Computed values

compound, symmetry, case, method, remark, result
rutile titanium dioxide, -, "point defect Mn_Ti, spin magnetic moments of 3 and 4 μB in charge states 0 and -1, respectively", DFT-HSE06, depends on the cell's size; the host also self-traps holes; such energies were too low in their lab check, "vertical optical emission energy, defect to valence band, charge -1 before capture 0.48 eV; vertical valence-band-to-defect transition energy, initial charge 0 2.72 eV"
Ni(tmeda) adsorbed on Si-terminated NiSi2(111) precovered with 15.6 Ni per nm², -, "1.15 nm² cell, tmeda: tetramethylethylenediamine", rev-vdW-DF2, -, nearest-neighbor distance from adsorbate Ni to surface Ni 2.30 Å; shortest Ni–Si bond length between adsorbate and surface 2.62 Å; shortest N–Ni bond length between adsorbate and surface 2.22 Å; d_max(C-N) within the adsorbate 1.49 Å; adsorbate C–C bond length 1.53 Å; Ni-N bond length of the adsorbed species 1.98 Å
cubic tungsten mononitride (WN), "Pm-3m, #221", "bound B–vacancy pair, with the vacancy on the N site,, B coordinated by 6 W, vacancy formation energy included, referenced to α-rhombohedral B and elemental N", r2SCAN+rVV10 on rescaled r2SCAN geometries, not checked against measurements; a site further from the vacancy may bind it more, E_sol (no ZPE) 3.02 eV
4H-silicon carbide, -, "P_C–F_C, 4H polytype, charge +1, spin 1/2, on the quasi-cubic site of C and the quasi-cubic site of C, about C1 symmetry, nucleus: Si with 2 C at 1.86 to 1.89 Å, 1 P at 2.24 Å and 1 Si at 2.48 Å, 3.19 Å from the atom with the most spin", DFT-HSE06, "rough, as it's sensitive to the k-mesh; the isotropic part lacks core polarization", ²⁹Si isotropic hyperfine coupling constant -3.14 MHz; ²⁹Si anisotropic hyperfine parameter b (with A∥ = a + 2b) -6.43 MHz